Computed values

RhGaSe3, V_Se[0] center (next to 1 Ga and 3 Rh) in a sheet, 20 atoms/cell / r²SCAN (remark: doubtful) / IP 5.4 eV
TiNi2CuAl2 (space group Amm2), (010) surface, 8.5 Å film / DFT-LDA / electron work function 4.6 eV
CaLa2Ni2 (space group Cmmm), (100)-oriented surface, 8.3-Å-thick slab / N12 / surface energy 0.9 J/m^2
SiSTe (space group P-1) / rev-vdW-DF2 / unit cell dimension a 6.668 Å / lattice constant b 7.386 Å / unit-cell parameter c 7.651 Å
CoPd (space group P-6m2), (11-20)-oriented surface, 5.3-Å-thick slab / r²SCAN / average nearest-neighbor distance ⟨d_NN⟩ 2.432 Å / z_max − z_min of the slab's atomic positions 4.172 Å / minimum atomic pair distance r_min 2.333 Å
Cd2Zn2S3Se (space group R3m), (11-20) surface, 8.0 Å film / GGA-PBEsol / electron affinity χ 4.1 eV
NaAlSnPbO6 (space group R3) / r²SCAN / hole conductivity effective mass (directional harmonic mean) 3.146 m0 / enthalpy of mixing ΔH_mix from the R3 end members NaAlPb2O6 and NaAlSn2O6 -7.443 meV per atom
BaRhPtIn2 (space group P4/nmm), V_Rh[0] center, 30 atoms/cell / r²SCAN / mean density of states in a window of roughly ±0.4 eV centred on E_F 0.503 states/eV per atom